Calculated properties

## the aqueous cleavage of the Si-N bond of Si(OSi(OH)3)(OH)2-NHSiH3 (a cluster model of nitride with silica on it) by H2F3⁻, 3 further explicit waters, etchant at 1 mol/L, associative path
LC-ωPBE-D3(BJ)/SMD//B3LYP-D4 results
remark: this method missed its lab check; the change with temperature is unreliable; ωB97M-V's Si-N barriers are far below those from measured etch rates
log10 of the Eyring rate constant per bond (s⁻¹) at 80 °C and 1 M etchant: 4.7

## O vacancy near the o-Hf0.5Zr0.5O2(100)/a-Al2O3 interface, 1.3 Å into the amorphous Al2O3 from interface 1, at a site bonded to 3 Al
hybrid DFT (HSE06) results
remark: one site in one model
net spin magnetic moment in charge state 0: 0.00 μB
shortest distance between Al atoms on opposite sides of the vacancy, charge state 0: 2.88 Å

## a-InGaO (In:Ga = 2:1), O atom (neighbours In at 2.14 Å (which has 6 O), In at 2.16 Å (5 O), In at 2.17 Å (6 O), In at 2.27 Å (5 O); 2.53 Å from the defect) at an O vacancy holding two H (charge 0; as two H on metals; the missing O was bonded to 1 In and 2 Ga; nearest metals Ga at 2.0 Å, Ga at 2.1 Å, In at 2.4 Å, In at 2.9 Å and Ga at 3.6 Å)
DFT (r2SCAN) results
remark: not checked against measurements; a learned potential made the glass; with the core hole its sign may differ
ΔE_B(O 1s, initial state) with respect to the pristine-film O average: 0.08 eV
initial-state ΔBE(O 1s) vs. the same atom without the defect: -0.30 eV

## SiCl4 adsorbed on the Si-terminated (10-12) face of NbSi2 after preadsorption of 3.3 N(CH3)2 species per nm², 1.53 nm² cell
rev-vdW-DF2 results
remark: this method missed its lab check on clean surfaces; the search may have missed a lower arrangement of the layer
ΔE_ads (negative for stable adsorption): -0.46 eV
coverage-induced change in adsorption energy from the clean surface (positive if weaker): -0.05 eV

## nickel [Fm-3m], (354) surface, unreconstructed, vicinal to (111)
DFT (PBEsol) results
remark: not checked against measurements
surface energy: 2.57 J m-2
observed: Ni (Fm-3m): mean surface energy 2.28 J/m² (solid-vapor surface)

## SnS2 under SnSSe (Se-Sn-S from the bottom), AbC AcB-stacked bilayer, sites lettered from the bottom, anions in capitals, strained to a common lattice
rev-vdW-DF2 results
remark: not checked against measurements; sensitive to the choice of valence shells
interlayer separation measured between the facing planes of atoms: 2.951 Å

## clean monoclinic HfO2(-111) surface, C atom (bonded to 3 H and Pt, and to Hf of the surface) of intact adsorbed Pt(MeCp)Me3, coverage 0.76 per nm²
r²SCAN ΔSCF on r²SCAN+rVV10 geometries results
remark: not checked against measurements
core-level C 1s binding-energy shift (relative to C bonded to 3 H and Pt in gaseous Pt(MeCp)Me3): 0.13 eV
initial-state part of the C 1s shift (relative to C bonded to 3 H and Pt in gaseous Pt(MeCp)Me3): 1.34 eV
final-state (screening) part of the C 1s shift (relative to C bonded to 3 H and Pt in gaseous Pt(MeCp)Me3): -1.21 eV

## aluminum oxide, Al primary knock-on atom (PKA), corundum structure, bonded to 6 O, 190-atom cell at 0 K, kicked about 3° off [0001], 46° from pointing at a bonded neighbour, on a line that passes 0.1 Å from the Al atom 2.6 Å ahead, one trajectory after a recoil of 42.8 eV
r²SCAN molecular dynamics results
number of displaced atoms remaining (interstitial, off-site or antisite): 2
number of atoms that replaced another atom of the same element: 0.00
final PKA distance d_final from its starting site: 0.2 Å

## A-lanthana, Ni on the La site (Ni_La), net spin 6 μB at charge +3 and 5 μB at charge +2
HISS results
remark: the same atoms are lower as another defect; the spin is unsure; such values missed their lab check
structural relaxation energy of the q = +3 state from the atomic positions of the q = +2 state: 1.11 eV
Huang–Rhys factor in charge state +3, starting from the geometry of charge state +2: 40
effective phonon energy at charge +3, +3/+2 configuration coordinate: 23 meV
structural relaxation energy of the q = +2 state from the atomic positions of the q = +3 state: 1.22 eV
Huang–Rhys factor in charge state +2, starting from the geometry of charge state +3: 41
effective phonon energy at charge +2, +3/+2 configuration coordinate: 25 meV

## the reaction Al(CH3)(Cp)* → Al(Cp)* + CH3* on Al/Cu-terminated η2-CuAl(001) (axes b < c < a)
r²SCAN+rVV10//rev-vdW-DF2 results
remark: this method puts whole depositions too far uphill
reaction energy relative to isolated adsorbed species, without coadsorbate interactions: 0.05 eV

## TiN(111) with a full NH adlayer extending the nitrogen sublattice, In atom (in C2H6In; bonded to 2 C, and to 2 N of the surface) of the adsorbed product of the step N-H* + InMe3 → N-InMe2* + CH4, coverage 1.08 per nm²
r²SCAN+rVV10 results
remark: an idealized termination; the product may have lower forms
d(In–C): 2.19 Å
shortest In–N bond length to the surface: 2.15 Å
maximum bond length r_max(In–N_surf): 2.40 Å
perpendicular height above the outermost heavy atom of the adsorbate-free substrate: 1.8 Å

## 5-fold site of α-AlF3(01-12), ligand transfer F* + SiCl4 → Cl* + SiFCl3, which hands Cl to a top Al atom (originally bonded to 5 F; already with 1 Cl in place of as many F), 1.92 nm² cell
ωB97M-V//r²SCAN+rVV10 results
remark: not checked against measurements; other bonds change too; the ligand ends on another atom
ΔE (most strongly bound state found → separated products): 1.09 eV

## substitutional hafnium on an tungsten site in a-Ta40W35Si25, mean over sites
DFT (r2SCAN) results
remark: not checked against measurements; a learned potential made the glass; only 1 site gave a value; sites were chosen for an easy hop of the host's atom
binding energy to a neighboring W vacancy (positive = attractive): -0.27 eV
jump barrier into an adjacent tungsten vacancy: 1.89 eV
E_a(vacancy hop) − E_a(W self-hop), from barrier difference minus vacancy binding: -0.61 eV

## [Ce(C2H3O2)2(OH)(H2O)3](aq), dodecahedral, doublet, ligand bound by 4 carboxyl O; ligand, in any protonation state: acetate
ωB97M-V/SMD//B3LYP-D4 with 12 explicit outer waters results
intrinsic atomic orbital charge summed over the explicit outer waters: -0.13 e

## silicon carbide [P6_3mc], Si primary knock-on atom (PKA), 4H polytype, on one of the polytype's inequivalent sites, bonded to 4 C, 192-atom cell at 0 K, kicked about 3° off [000-1], 68° from pointing at a bonded neighbour, on a line that passes 0.2 Å from the C atom 3.1 Å ahead, one trajectory after a recoil of 42.8 eV
r²SCAN molecular dynamics results
PKA displacement at t = 37.72 fs: 1.87 Å
PKA displacement at t = 54.44 fs: 1.05 Å
PKA displacement at t = 81.97 fs: 0.19 Å
PKA displacement at t = 122.39 fs: 0.24 Å
PKA displacement at t = 185.06 fs: 0.14 Å
PKA displacement at t = 275.85 fs: 0.28 Å

## wurtzite AlN [P63mc], Pt on Al's site, charge +1, spin 1, about C3v symmetry, nucleus: Al with 4 N at 1.87 to 1.89 Å, 3.18 Å from the atom with the most spin, mean of 6 alike
DD-PBE0 on HSE06 geometries results
²⁷Al C_Q: -2.62 MHz
net unpaired spin inside the atomic Voronoi polyhedron: 0.013 electrons

## HfS2/CuBiP2S6 heterostructure (monolayer on polar monolayer), √3×√3 on 1×1 cells, rotated by 30°, the polar layer strained to fit, the polar layer's dipole away from HfS2, which lies on its side without the Cu
optB86b-vdW results
remark: not checked against measurements
valence band edge E_v relative to the vacuum above the top surface: -6.366 eV
conduction-band minimum (CBM) measured from the upper-surface vacuum level: -5.302 eV

## O vacancy with added H near the amorphous HfO2/amorphous SiO2 interface, 2.7 Å into the amorphous HfO2 from interface 1
HISS results
remark: one site in one model; includes a wider rearrangement of the stack; not checked against measurements
E_bind of H (isolated-atom reference, positive = stable against loss of the atom), E_F at the amorphous HfO2 CBM: 4.22 eV

## thermal ALD of TiAl on Al-terminated γ-TiAl(110) from Ti(N(CH3)2)2Cl2, then AlH3(N(CH3)3), doses: 10 Pa for 2 s then 100 Pa for 10 s, with 5 s purges
a mean-field microkinetic model on rev-vdW-DF2 (worse than guessing on published processes) results
remark: this model missed its lab check; growth from the precursor alone may be false; the model has no sink for the precursor's carbon, so any that stays limits growth; some by-products' volatility is assumed; saturation is unsure, as dense layers rebuild the surface; growth, off the film's composition, with solid AlN favoured; the co-reactant alone keeps depositing its own metal; the cycles swing, perhaps falsely, and their mean is taken
net number of Al atoms deposited per unit area per cycle at 400 °C: 3.6 atoms/nm²

## W(110), with half a layer of O in threefold hollows (2×1), after adsorbing 7.1 Cl per nm², removal of one surface atom as WOCl4(g), 1.13 nm² cell
RPBE//r²SCAN+rVV10 results
remark: not checked against measurements; a rebuilt layer, which a real surface needn't reach; an upper bound
energy required for removal at the least strongly held site found, any ligands being taken from the surface: 1.60 eV

## slab of GaN with Si3N4-covered polar faces, N atom (bonded to 3 Ga at 1.84 to 1.86 Å; 2.6 Å from the defect's centre; 0.9 Å into the GaN from the interface at the N face (000-1) of GaN) at interstitial H (charge -1; 1.0 Å into the amorphous Si3N4 from the interface at the N face (000-1) of GaN) in a stack
r²SCAN ΔSCF on HSE06 geometries results
remark: atoms' shifts narrowly missed their lab check; one small model of the interface
N 1s core-level shift (CLS) referenced to the same atom in the defect-free cell: -0.38 eV

## C [Fd-3m], Pt on C's site, charge +2
PBEsol (partly with r²SCAN force constants) + T-matrix results
remark: not checked against measurements; from a small supercell, whose images affect the defect strongly
frequency of the lowest phonon-scattering resonance, sharp or broad, determined from scattering phase shifts: 4.6 THz

## TaCl5 adsorbed on Ge(100)-(2×1), with one OH and one H on each dimer, and every OH on the same side of the row, coverage 0.78 per nm², intact
RPBE-D3//r²SCAN+rVV10 results
remark: not checked against measurements; a bond of the surface opens
binding energy to the surface (negative if bound): -1.61 eV

## amorphous In-Ga-Zn oxide (In:Ga:Zn = 3:2:1), O atom (bonded to 2 In, 1 Ga and 1 Zn; to 1 In, 1 Ga and 1 Zn without the defect; 3.46 Å from the defect) at an O vacancy holding one H (charge +1; as H on metal; the missing O was bonded to 1 In and 2 Ga; nearest metals Ga at 1.7 Å, Ga at 2.1 Å, In at 2.5 Å, Ga at 3.0 Å and Zn at 3.6 Å)
DFT (r2SCAN) results
remark: such values missed their lab check; a learned potential made the glass
¹⁷O quadrupolar coupling constant C_Q: 2.29 MHz
η_Q: 0.82